First-principles data

Formula & System & Functional & Remark & non-dissociative adsorption energy (negative if bound) [eV] \\
\hline
amorphous Si3N4 with 4.3 NH2 and 4.3 NH per nm² & bis(ethylcyclopentadienyl)ruthenium adsorbed on a full inhibitor layer of butanoic acid (bound by nPrCOOH + NH2* → C4H7O2* + NH3; 4.3 per nm²), less one molecule per cell,, 1.16 nm² cell & HSE06-D3(BJ)//r²SCAN+rVV10 & not checked against measurements; one patch of a glass that a learned potential made; the slab has a lower form & -0.77 \\
clean (100) surface of TiN & bis(ethylcyclopentadienyl)ruthenium adsorbed on a full inhibitor layer of 1,3-dimethylimidazol-2-ylidene (bound by IMe → C5H7N2* + ½ H2; 3.4 per nm²), less one molecule per cell,, surface cell area 1.78 nm² & rev-vdW-DF2//r²SCAN+rVV10 & not checked against measurements & -0.80 \\
amorphous SiO$_{2}$ surface bearing 4.1 OH groups per nm² & MoO2Cl2 adsorbed on a full inhibitor layer of hexamethyldisilazane (bound by SiMe3(NHSiMe3) + H* → SiC3H9* + SiC3H11N; 2.8 per nm²), surface cell area 1.45 nm² & ωB97M-V//r²SCAN+rVV10 & not checked against measurements; one patch of a glass that a learned potential made; the slab has a lower form & -0.47 \\
amorphous Al$_{2}$O$_{3}$ surface bearing 7.2 OH groups per nm² & tricarbonyl(trimethylenemethane)ruthenium adsorbed on a full inhibitor layer of butylphosphonic acid (bound by BuPO3H2 + OH* → PC4H10O3* + H2O; 5.4 per nm²), surface cell area 1.11 nm² & ωB97M-V//r²SCAN+rVV10 & not checked against measurements; one patch of a glass that a learned potential made; the reference layer relaxed to a lower form; the slab has a lower form & -0.62 \\
clean (110) facet of Mo & MoCl5 adsorbed on a full inhibitor layer of trimethoxy(propyl)silane (bound by Si(nPr)(OMe)3 → SiC5H13O2* + CH2O* + ½ H2; 2.0 per nm²), surface cell area 1.54 nm² & r²SCAN+rVV10 & not checked against measurements; the adsorbed precursor is ionized, so this holds only at about one per cell & -2.21 \\
amorphous HfO$_{2}$ surface bearing 6.7 OH groups per nm² & dichlorobis(cyclopentadienyl)hafnium adsorbed on a full inhibitor layer of (dimethylamino)trimethylsilane (bound by SiMe3(NMe2) + H* → SiC3H9* + C2H7N; 2.5 per nm²), surface cell area 1.19 nm² & rev-vdW-DF2//r²SCAN+rVV10 & not checked against measurements; one patch of a glass that a learned potential made & -0.66 \\
clean (111) facet of Pt & 3-hexyne adsorbed, surface cell area 1.07 nm² & rev-vdW-DF2//r²SCAN+rVV10 & this method missed its lab check on desorption; its electronic state is in doubt & -2.85 \\
amorphous TiO$_{2}$ surface bearing 4.1 OH groups per nm² & RuO4 adsorbed, surface cell area 1.46 nm² & rev-vdW-DF2//r²SCAN+rVV10 & not checked against measurements; one patch of a glass that a learned potential made & -0.45 \\
a-MoO$_{3}$ with 4.1 OH/nm² (Mo native oxide model) & MoCl5 adsorbed on a full inhibitor layer of 3-hexyne (bound by hexyne + H* → C6H11*; 2.7 per nm²), surface cell area 1.46 nm² & rev-vdW-DF2//r²SCAN+rVV10 & not checked against measurements; one patch of a glass that a learned potential made & -0.64 \\
amorphous Ta$_{2}$O$_{5}$ surface bearing 4.7 OH groups per nm² & HfCl4 adsorbed on a full inhibitor layer of acetylacetone (enol) (bound by Hacac + OH* → C5H7O2* + H2O; 3.1 per nm²), surface cell area 1.27 nm² & rev-vdW-DF2//r²SCAN+rVV10 & not checked against measurements; one patch of a glass that a learned potential made; the slab has a lower form & -1.51 \\
bare W(110) & pentakis(dimethylamido)tantalum adsorbed on a full inhibitor layer of aniline (bound by aniline → C6H6N* + ½ H2; 2.0 per nm²), less one molecule per cell,, 1.48 nm² cell & rev-vdW-DF2//r²SCAN+rVV10 & not checked against measurements & -1.03 \\
Si(100) (2×1) reconstructed surface with every dimer atom capped by one Cl & HfCl4 adsorbed, surface cell area 1.18 nm² & r²SCAN+rVV10 & not checked against measurements & -0.33 \\
clean (111) facet of Cu & HfI4 adsorbed on a full inhibitor layer of acetic acid (bound by AcOH → C2H3O2* + ½ H2; 6.7 per nm²), less one molecule per cell,, surface cell area 1.48 nm² & rev-vdW-DF2//r²SCAN+rVV10 & not checked against measurements & -0.58 \\
clean (0001) facet of Ru & bis(diethylamino)silane adsorbed, surface cell area 1.57 nm² & RPBE//r²SCAN+rVV10 & not checked against measurements & 0.80 \\
Cu$_{2}$O(100) with 5.6×10¹⁴ cm⁻² bridging OH (copper native oxide model) & tetrakis(dimethylamido)hafnium adsorbed on a full inhibitor layer of bis(dimethylamino)dimethylsilane (bound by SiMe2(NMe2)2 + H* → SiC4H12N* + C2H7N; 1.4 per nm²), surface cell area 1.43 nm² & optB88-vdW//r²SCAN+rVV10 & not checked against measurements & -1.13 \\
AlN(0001), with NH2 on three in four of the top Al atoms and NH3 on the rest & MoOF4 adsorbed, 1.00 nm² cell & HSE06-D3(BJ)//r²SCAN+rVV10 & not checked against measurements; includes a surface proton's move; the polar slab has an unscreened field & -1.15 \\